r²SCAN+U gives La₄MgMo₂O₁₂ (No. 2) a ρ of 6.66 g/cc and an E_compound − E_competing phases of 21 meV per atom.
r²SCAN+U predicts that Ni₈InB₁₅O₃₂ (No. 1) has a ΔE_f of -2.16 eV per atom.
r²SCAN, against HSE06's band edges gives interstitial S in Cu₂SiTe₂Se (No. 36) an acceptor transition level relative to the valence band maximum of 0.50 eV and an ionisation energy of the defect's deepest level with respect to the closer band edge of 0.50 eV.
HSE06 predicts that La₃SbO₇ (No. 63) has a calculated smallest valence-to-conduction band separation at the same k-point of 5.01 eV.
rev-vdW-DF2 gives Ga7SbSe20 (Cm) a cell volume per atom of 25.8 Å³/atom.
r²SCAN, against HSE06's band edges gives Mn on the Cu site in Cu₃PSe₂S₂ (No. 31) a donor ionization energy of 0.48 eV, an acceptor transition level relative to the valence band maximum of 1.29 eV and an ionisation energy of the defect's deepest level with respect to the closer band edge of 0.48 eV.
r²SCAN with independent particles and HSE06's gap, at 589 nm gives La₃Al₅O₁₂ (No. 230) (gap: HSE06, wavelength: 589, thickness: 500) a n at 589 nm (for ħω < direct E_g) of 1.86 and a Δn at 589 nm (for hν < direct E_g) of 0.000.
r²SCAN+rVV10 predicts that HfZr₃BN₃ (No. 221) has a bulk elastic modulus of 243 GPa.
r²SCAN predicts that the (114) surface of Pd4Au3Ga (I4/mmm) has an E_surf of 1.22 J m⁻².
r²SCAN gives AgBS₂ (No. 122) (without spin polarization) a ΔE_f of -0.33 eV per atom.
r²SCAN gives YCu3V4O12 (Im-3) a bulk elastic modulus of 237 GPa.
derived from HSE06, and from the study of self-trapping (r²SCAN, with the carrier's self-interaction removed), with any spin-orbit correction gives Ba₂ZrSnO₆ (No. 225) a calculated bandgap with any SOC correction, minus the depth of the electron polaron level of 4.05 eV.
r²SCAN+rVV10 gives CaVO2 (R-3m) a calculated energy band gap of 1.84 eV.
r²SCAN predicts that BiMg₂VO₆ (No. 63) has a ΔE_f of -2.48 eV per atom.
the study of a defect (r²SCAN, against HSE06's band edges) predicts that Cr on the Te site in Sr₇V₄Te₁₂O₄₁ (No. 2) has a defect formation energy (DFE) with E_F at the center of the band gap, under defect-favoring growth conditions of 1.49 eV.
r²SCAN gives a neutral Al monovacancy in AlGeTe (No. 166) (Al-rich limit) a formation energy of 2.02 eV.
r²SCAN+D3 predicts that 3R-NbSe₂ (remark: the magnetic order is undecided) has a net magnetic moment μ of 0.30 μB per atom.
vdW-DF-cx gives Ca₁₈Ga₁₇SbSe₁₈S₂₇ (No. 156) a ρ of 3.66 g/cc and an E_compound − E_competing phases of 46 meV per atom.
r²SCAN+rVV10 predicts that CuGaSeS (No. 24) has a m_e* of 0.14 m_e.
HSE06 predicts that MgGaAlSe₄ (No. 82) has a net magnetic moment μ of 0.00 μB per atom.
a search for surface states (r²SCAN) gives Cu₂CdSiTe₂S₂ (No. 5) a surface band gap (semilocal DFT) of 0.98 eV.
r²SCAN predicts that Y2Cu2Ge3 (Cmcm) has a ρ of 6.83 g/cc, an E_compound − E_competing phases of 12 meV per atom, a crystal binding energy relative to isolated atoms of 4.63 eV per atom and a total DOS at the Fermi energy of 0.22 per eV per atom.
r²SCAN gives the (1 1 0) HfTe₄ surface (No. 124) an E_surf of 0.13 J m⁻².
RPBE predicts that the (1 1 2) La₂UTe₄ surface (No. 122) has a DFT (RPBE) adsorption energy for H* of -0.29 eV, a DFT (RPBE) adsorption energy for Cl* of -2.29 eV and a RPBE adsorption energy difference E_ads(H) − E_ads(Cl) of 2.00 eV.